First-principles data

SnSc<sub>2</sub>Sb (Cmcm) was studied in r2SCAN, where its lowest principal value of ρ<sub>e</sub>-ph at room temperature from the r2SCAN functional equals 24.37 μΩ·cm, its maximum-to-minimum directional resistivity ratio from the r²SCAN functional equals 2.57, its ρ<sub>ph</sub>(77 K) from Ziman's formula with r2SCAN equals 6.28 μΩ·cm, its r2SCAN relative temperature coefficient of the electron-phonon resistivity, d(ln ρ)/dT, at room temperature equals 0.359 % per K, its Drude momentum relaxation time at room temperature calculated with r²SCAN equals 18.7 fs and its r2SCAN plasma frequency equals 2.62 eV.
Within r2SCAN, TiZr<sub>2</sub>N (Immm) is found to have a lowest principal value of ρ<sub>e</sub>-ph at room temperature from the r2SCAN functional of 21.87 μΩ·cm, a maximum-to-minimum directional resistivity ratio from the r²SCAN functional of 2.52, a ρ<sub>ph</sub>(77 K) from Ziman's formula with r2SCAN of 4.41 μΩ·cm, a r2SCAN relative temperature coefficient of the electron-phonon resistivity, d(ln ρ)/dT, at room temperature of 0.387 % per K, a Drude momentum relaxation time at room temperature calculated with r²SCAN of 11.2 fs and a r2SCAN plasma frequency of 3.52 eV.
Within r2SCAN, GaPtLi<sub>2</sub> (F-43m) is found to have a lowest principal value of ρ<sub>e</sub>-ph at room temperature from the r2SCAN functional of 8.68 μΩ·cm, a maximum-to-minimum directional resistivity ratio from the r²SCAN functional of 1.00, a ρ<sub>ph</sub>(77 K) from Ziman's formula with r2SCAN of 1.49 μΩ·cm, a r2SCAN relative temperature coefficient of the electron-phonon resistivity, d(ln ρ)/dT, at room temperature of 0.370 % per K, a Drude momentum relaxation time at room temperature calculated with r²SCAN of 9.9 fs and a r2SCAN plasma frequency of 7.56 eV.